DFT results

alpha-quartz SiO2, Si-site Zr adjacent to interstitial O, charge 0; r²SCAN; Bader charge of O (one atom 1.0 Å from the defect's centre) -0.61 e; Bader charge of O (one atom 1.6 Å from the defect's centre) -0.89 e; Bader charge of O (one atom 2.2 Å from the defect's centre) -1.43 e; Bader charge of O (mean over 2 atoms 2.6 Å from the defect's centre) -1.45 e; Bader charge of Si (one atom 2.7 Å from the defect's centre) 3.22 e; Bader charge of Si (one atom 2.9 Å from the defect's centre) 3.22 e
β-Ga2O3 (space group C2/m), Ge on Ga's site next to a vacancy of Ga, charge -2, on the Ga site with 4 O at 1.84 to 1.87 Å; r²SCAN; Bader charge of O (mean over 6 atoms 1.9 Å from the defect's centre) -1.29 e; Bader charge of Ga (mean over 3 atoms 2.8 Å from the defect's centre) 1.97 e; Bader charge of Ga (one atom 2.9 Å from the defect's centre) 1.97 e; Bader charge of Ga (mean over 3 atoms 3.4 Å from the defect's centre) 1.91 e; Bader charge of O (mean over 2 atoms 3.8 Å from the defect's centre) -1.27 e; Bader charge of Ga (mean over 2 atoms 5.0 Å from the defect's centre) 1.98 e
amorphous Al2O3 with 7.2 OH groups/nm², O atom (in C2F3O2; bonded to C; accepting 2 H bonds from O) of reacted CF3COOH (split into C2F3O2 (on Al) and H (on O)), coverage 0.90 per nm²; r2SCAN on r2SCAN+rVV10 geometries (remark: one small patch, and a learned potential made the glass; the surface is metastable, as it has a lower form; other products may be lower); Bader charge of O (ground state) -1.23 e; Bader charge of O (with the core hole, counting its charge) -0.69 e; adsorbate's gain of Bader electrons with the core hole (which overstates the charge transfer) 0.13
fluorinated monoclinic HfO2(-111), with 18.3 F per nm², surface O atom (bonded to 3 Hf; 4.6 Å below the adsorbate-free surface's top heavy atom; one of 3 alike) beside reacted F2 (split into 2 × F (on Hf)), coverage 0.76 per nm²; r2SCAN on r2SCAN+rVV10 geometries (remark: the surface is metastable, as it has a lower form; other products may be lower); Bader charge of O (ground state) -1.27 e; Bader charge of O (with the core hole, counting its charge) -0.77 e; range of the initial-state O 1s shifts over the like atoms (highest less lowest) 0.30 eV
hydroxylated monoclinic ZrO2(-111), with 4.5 bridging OH per nm², surface O atom (bonded to 3 Zr, and to Hf of the adsorbate; 1.2 Å below the adsorbate-free surface's top heavy atom) beside the adsorbed product of the step O-HfCl3* + H2O → O-HfCl2(OH)* + HCl (earlier: HfCl4 binds at O-H and loses Cl as HCl), coverage 0.75 per nm²; r2SCAN on r2SCAN+rVV10 geometries (remark: the product may have lower forms); Bader charge of O (ground state) -1.34 e; Bader charge of O (with the core hole, counting its charge) -0.83 e
pristine am-InGaZnO4 surface, surface O atom (bonded to Ga, Zn and In, and to Mg of the adsorbate; 1.7 Å below the adsorbate-free surface's top heavy atom) beside intact adsorbed MgCp2, coverage 0.86 per nm²; r2SCAN on r2SCAN+rVV10 geometries (remark: one small patch, and a learned potential made the glass; partly dissociated, with a bond stretched by over 18%; at best metastable, as a reacted form is lower); Bader charge of O (ground state) -1.37 e; Bader charge of O (with the core hole, counting its charge) -0.84 e